DFT results

Compound; Symmetry; Case; Theory; Remark; Result; experiment
cubic AcSCl; No. 216; -; r2SCAN+rVV10; -; "shear modulus 24 GPa; Young's modulus 63 GPa"; -
hexagonal Li2Sr2AgAsTe2; No. 194; -; DD-RSH-CAM with spin-orbit coupling; -; calculated band gap 1.54 eV; -
hexagonal KTaSe2; No. 194; -; HSE06 hybrid DFT; -; calculated band gap 1.11 eV; -
tetragonal ordered ZnTe0.2S0.8; No. 82; -; r2SCAN meta-GGA; -; volume 21.1 Å³/atom; -
cubic Y2MgAl; No. 225; -; r2SCAN meta-GGA; -; "shear modulus 40 GPa; Young's modulus 96 GPa"; -
SiS2; Pna21; -; r2SCAN+rVV10; -; energy of formation -0.72 eV/atom; SiS2 (Ibam): formation enthalpy -250.6 kJ/mol (298 K)
orthorhombic Li2SiS3; No. 36; P substitutional on S; r2SCAN+rVV10, against HSE06's band edges; -; "defect's donor level, below the conduction-band bottom 3.01 eV; defect's acceptor level, above the valence-band top 1.71 eV; defect's deepest level, from the nearer band edge 1.71 eV; peak energy of the acceptor's emission 1.89 eV; defect's classical barrier to capture 1.67 eV"; -
monoclinic LiCdSiO3(OH); No. 4; (001) facet; r2SCAN+D4; -; surface energy 0.48 J/m2; -
orthorhombic PbZrO4; No. 65; -; r2SCAN meta-GGA; -; "shear modulus 75 GPa; Young's modulus 197 GPa"; -
rhombohedral ordered Mg0.5Hg0.5O; No. 166; -; the study of doping limits (r2SCAN, against HSE06's band edges); -; "p-type doping limit above the valence-band top -0.07 eV; n-type doping limit below the conduction-band bottom -0.50 eV"; -
trigonal LaAg4Sc3S8; No. 156; -; r2SCAN meta-GGA; -; "density 4.52 g/cm³; energy above competing phases 51 meV/atom; cohesive energy 4.62 eV/atom"; -
Sr20Ge11; Amm2; -; r2SCAN meta-GGA; -; "shear modulus 22 GPa; Young's modulus 53 GPa"; -
monoclinic MnP2O7; No. 4; -; r2SCAN+U; -; "density 3.19 g/cm³; energy above competing phases 10 meV/atom"; -
monoclinic TeSe2; No. 5; -; r2SCAN+rVV10; -; "density 5.48 g/cm³; energy above competing phases -5 meV/atom; cohesive energy 2.65 eV/atom"; -
CuInSi2P4; I-4; (110) surface; r2SCAN meta-GGA; may be polar; surface energy 0.99 J/m2; -
orthorhombic IrOs2O6(211) surface; No. 60; -; r2SCAN meta-GGA; -; surface energy 1.52 J/m2; -
orthorhombic CaMgS2; No. 51; -; HSE06 hybrid DFT; -; calculated band gap 3.81 eV; -
rhombohedral Ir4Sb5Te3; No. 146; -; r2SCAN meta-GGA; -; energy of formation -0.42 eV/atom; -
Ba2CdO3; Cmc21; -; r2SCAN meta-GGA; -; net moment 0.00 μB/atom; -
tetragonal Cu16Hg8Si7PoTe32; No. 111; -; HSEsol; -; energy of formation -0.20 eV/atom; -
rhombohedral Ge9Se6S2; No. 166; no spin; r2SCAN+rVV10; -; "density 4.83 g/cm³; cohesive energy 3.55 eV/atom; states at Fermi level 0.25 per eV per atom"; -
orthorhombic KSrB3O6; No. 20; -; r2SCAN meta-GGA; -; energy of formation -2.67 eV/atom; -
TlLaW2O8; P2; -; HSE06 hybrid DFT; -; calculated band gap 3.33 eV; -
tetragonal NaCo8Al6Sb2; No. 123; -; a learned potential, on slabs that it relaxed and DFT didn't; -; "mean surface energy of the equilibrium shape, from slabs that a learned potential relaxed and DFT didn't 0.98 J/m²; share of the equilibrium shape on its main form of face, from slabs that a learned potential relaxed and DFT didn't 66 %; flatness of the equilibrium shape, from slabs that a learned potential relaxed and DFT didn't 3.86; elongation of the equilibrium shape, from slabs that a learned potential relaxed and DFT didn't 1; sphericity of the equilibrium shape, from slabs that a learned potential relaxed and DFT didn't 0.69"; -
rhombohedral ordered Ta0.5Nb0.5C(10-14) surface; No. 166; -; the study of adsorption in HSE06+D4 (starting from r2SCAN's structures); -; adsorption energy of H by HSE06+D4 0.04 eV; -
tetragonal MgTl2SiP4; No. 121; -; G0W0 with spin-orbit coupling; -; calculated band gap 1.29 eV; -
tetragonal AlTaO4; No. 109; -; DFT-LDA; -; bulk modulus 243 GPa; -
rhombohedral NbReO6; No. 146; -; r2SCAN meta-GGA; -; volume 13.7 Å³/atom; -
hexagonal CaO; No. 194; -; HSE06 hybrid DFT; -; calculated band gap 5.44 eV; CaO (NaCl type, Fm-3m): band gap 7.0 eV (approximate value)
LiGaZrSn2Ta2O13; C2221; -; r2SCAN meta-GGA; -; "depth of the self-trapped hole's level 1.80 eV; hole self-trapping energy 0.53 eV"; -
Bi2Al4O9; Pbam; (010) surface; G₀W₀@r2SCAN, with the vacuum from r2SCAN; -; "ionisation energy by G0W0 at the most stable face 7.11 eV; electron affinity by G0W0 at the most stable face 2.24 eV"; -
SrBi2O4; C2/c; -; r2SCAN+U; -; bulk modulus 27 GPa; -